r2SCAN ΔSCF gives an O monovacancy adjacent to Li on the Zn site in wurtzite ZnO (charge +1, atom: Li with 3 O at 1.87 to 1.88 Å, part of the defect) (remark: such values missed their lab check, which had only other elements) a core-level Li 1s binding-energy shift (relative to Li on Zn's site at charge -1) of 1.26 eV, an initial-state part of the Li 1s shift (relative to Li on Zn's site at charge -1) of 1.25 eV and a final-state (screening) part of the Li 1s shift (relative to Li on Zn's site at charge -1) of 0.01 eV. r2SCAN ΔSCF gives interstitial Li in wurtzite GaN (P63mc) (charge +1, atom: Li with 3 N at 1.95 Å and 6 Ga at 2.32 to 2.40 Å, part of the defect) (remark: such values missed their lab check, which had only other elements) a core-level Li 1s binding-energy shift (relative to Li on Ga's site at charge -2) of 3.95 eV, an initial-state part of the Li 1s shift (relative to Li on Ga's site at charge -2) of 4.41 eV and a final-state (screening) part of the Li 1s shift (relative to Li on Ga's site at charge -2) of -0.46 eV. r2SCAN ΔSCF predicts that a Li interstitial adjacent to Al at a substitutional site in diamond cubic Si (Fd-3m) (charge 0, atom: Li with 1 Al at 2.44 Å and 9 Si at 2.48 to 2.78 Å, part of the defect) (remark: such values missed their lab check, which had only other elements; one k-point can split like atoms by about 0.3 eV) has a core-level Li 1s binding-energy shift (relative to interstitial Li at charge +1) of -0.52 eV, an initial-state part of the Li 1s shift (relative to interstitial Li at charge +1) of -0.51 eV and a final-state (screening) part of the Li 1s shift (relative to interstitial Li at charge +1) of -0.01 eV. HSE06 ΔSCF on r2SCAN geometries gives a Li interstitial adjacent to N on the O site in low quartz (SiO2) (charge 0, atom: Li with 1 N at 1.93 Å, 3 O at 2.00 to 2.02 Å and 2 Si at 2.52 to 2.60 Å, part of the defect) (remark: such values missed their lab check, which had only other elements) a core-level Li 1s binding-energy shift (relative to interstitial Li at charge +1) of -2.02 eV. HSE06 ΔSCF on r2SCAN geometries gives Li on the Zn site adjacent to Al on the Zn site in monoclinic ZnGaInO4 (P2/m) (Ga and Zn ordered in rows, charge 0, atom: Li with 5 O at 1.94 to 2.47 Å, part of the defect) (remark: such values missed their lab check, which had only other elements) a core-level Li 1s binding-energy shift (relative to Li on Zn's site at charge -1) of 0.42 eV. r2SCAN ΔSCF predicts that a Li interstitial in baddeleyite-type HfO2 (charge +1, atom: Li with 5 O at 1.81 to 2.17 Å and 3 Hf at 2.42 to 2.83 Å, part of the defect) (remark: such values missed their lab check, which had only other elements) has a core-level Li 1s binding-energy shift (relative to Li on Hf's site at charge -3) of 1.23 eV, an initial-state part of the Li 1s shift (relative to Li on Hf's site at charge -3) of 1.95 eV and a final-state (screening) part of the Li 1s shift (relative to Li on Hf's site at charge -3) of -0.72 eV. PBEsol ΔSCF on r2SCAN geometries gives a Li interstitial in beta-Ga2O3 (charge +1, atom: Li with 4 O at 1.75 to 2.24 Å and 4 Ga at 2.30 to 2.61 Å, part of the defect) (remark: such values missed their lab check, which had only other elements) a core-level Li 1s binding-energy shift (relative to Li on Ga's site at charge -2) of 2.07 eV.